* bilayer of GaSe-type Ga2SSe (Se-Ga-Ga-S from the bottom) on H-MoTe2 in AbA CaaC stacking, sites lettered from the bottom, anions in capitals, strained to a common lattice: rev-vdW-DF2 (remark: not checked against measurements) electrostatic potential step (vacuum above minus below) -172.2 mV, interlayer shear mode of rigid layers 13.2 cm-1, interlayer breathing mode of rigid layers 24.9 cm-1
* pristine surface of amorphous InGaZnO4, C atom (in C2H5O; bonded to 3 H and C) of reacted Si(OEt)4 (split into C6H15O3Si (on O and Zn) and C2H5O (on Zn)), coverage 0.86 per nm²: PBEsol ΔSCF on r2SCAN+rVV10 geometries (remark: its lab check passed, but had no case like this; one small patch, and a learned potential made the glass; other products may be lower) core-level C 1s binding energy (from the vacuum level of the adsorbate-free surface, calibrated to one measured line) 290.11 eV
* elementary step cyclo[C(CHC)CH(O)CCHCHCH]* → cyclo[C(CHC)CCHCHCCH(O)]* + H* on the Ru(10-15) surface: r2SCAN+rVV10//rev-vdW-DF2 (remark: not checked against measurements) reaction energy (each species adsorbed separately) 0.08 eV
* alpha-quartz silica (space group P3221, trigonal), pair made of a B atom occupying a Si lattice site and an O-site vacancy (B_Si–V_O), charge 0, C1 symmetry, atom: the defect's B, with 3 O as neighbours: r2SCAN single-atom (Einstein) wavenumber (stiffest axis, with all other atoms held) 1134 cm-1, single-atom (Einstein) wavenumber (middle axis, with all other atoms held) 1111 cm-1, single-atom (Einstein) wavenumber (softest axis, with all other atoms held) 576 cm-1
* CH3C(CH2)NCCHN* → CH2C(CH2)NCCHN* + H* step on the Ni-terminated δ-Ni2Si(100) slab (axes b < a < c): rev-vdW-DF2 (remark: not checked against measurements) reaction energy (each species adsorbed separately) 0.24 eV
* gaseous HfHCl3, name: trichlorohydridohafnium: binary-encounter-Bethe (BEB) theory on Hartree-Fock orbitals with an ωB97M-V threshold (remark: not checked against measurements; Hartree-Fock's electronic state may differ from DFT's) total electron-impact ionization cross section at 100 eV 12.4 Å², total electron-impact ionization cross section at 200 eV 9.68 Å², total electron-impact ionization cross section at 500 eV 5.60 Å², total electron-impact ionization cross section at 1000 eV 3.37 Å²
* HCOOH* dissociation to HCOO* + H* on Cl/Mo(110) with 5.3 Cl atoms/nm², 1.12 nm² cell: harmonic transition-state theory on RPBE//rev-vdW-DF2 (remark: the layer rearranges into a higher form than its reference, and a lower one may exist; the barrier may be too high, as the path starts above the reactants' lowest state) log10 of the forward rate constant in s⁻¹ (200 °C) 12.5, log10 of the forward rate constant in s⁻¹ (300 °C) 12.8, log10 of the forward rate constant in s⁻¹ (400 °C) 13.0, log10 of the backward rate constant in s⁻¹ (300 °C, per site at unit coverages) 0.2
* CaSi (calcium monosilicide) (space group Cmcm, orthorhombic), N interstitial defect (N_i): PBEsol (remark: not checked against measurements) formation energy relative to that of N's most stable site (extreme Ca-rich limit, where a native defect costs no energy) 0.00 eV, formation energy relative to that of N's most stable site (extreme Si-rich limit, where a native defect costs no energy) 0.00 eV, formation energy relative to that of N's most stable site (chemical potentials midway between their two extremes) 0.00 eV